Simulation summary

tetragonal Os-Ga-Tl compound OsGaTl in I4mm, no. 107 was studied in r2SCAN, where its ΔH_f equals 0.4 eV/atom.

hexagonal ZrMoSe4 (zirconium molybdenum selenide) in P-6m2, no. 187 was studied in LDA, where its ΔH_f equals -0.9 eV/atom.

monoclinic Mg3Zn2O5 (magnesium zinc oxide) in C2/m, no. 12 (biaxially strained by +1.5% in the (010) plane) was studied in rigid-ion Morse (force field), where its frequency of the lowest Γ-point optical mode (negative values denote imaginary frequencies) equals 141.8 cm^-1.

Ag2AlBSe4 in I-4 was studied in PBEsol (remark: doubtful), where its orientationally averaged electronic relative permittivity ε_r,∞ equals 8.363 and its n_∞ (orientational average) equals 2.892.

SbP5 in Cm was studied in rev-vdW-DF2, where its cell volume per atom equals 21 A^3/atom.

Within rev-vdW-DF2, rhombohedral Ga2TeSe in R3m, no. 160 (remark: doubtful: the gap is so narrow that the bands may be inverted) is found to have a conduction-band effective mass of 0.09 m_0.

tetragonal LaNaOS in P4/nmm, no. 129 was studied in BLYP, where its orientationally averaged electronic relative permittivity ε_r,∞ equals 4.770, its n_∞ (orientational average) equals 2.184 and its n_e − n_o equals -0.108.

Within r2SCAN, orthorhombic Ta-Ni-Al compound TaNiAl in Imma, no. 74 (remark: without LO-TO splitting) is found to have a maximum zone-center phonon frequency (no LO-TO splitting) of 534 cm^-1.

orthorhombic Zr2Hf2CoIrSi4 in C222, no. 21 (lattice fixed to that of Zr2Ta2CoIrSi4) was studied in HSE12s, where its density of states within about 0.2 eV of the Fermi energy equals 0.392 states/eV per atom, its spin polarisation near the Fermi level equals 12.86 % and its largest atomic spin magnetic moment equals 1.946 μB.

hexagonal Nb-Ru-Al compound Nb2RuAl3 in P63/mmc, no. 194 was studied in revTPSS (remark: doubtful: it includes the strain energy of another functional's geometry), where its ΔH_f equals -0.5 eV/atom.

monoclinic Nb-Rh compound NbRh in P2/m, no. 10 was studied in PBEsol (remark: without LO-TO splitting), where its maximum zone-center phonon frequency (no LO-TO splitting) equals 214 cm^-1.

Within PET-MAD-S 1.6 (machine-learned potential), orthorhombic SrMgC4 (strontium magnesium carbide) in Cmmm, no. 65 is found to have a frequency of the lowest Γ-point optical mode (negative values denote imaginary frequencies) of -153.9 cm^-1.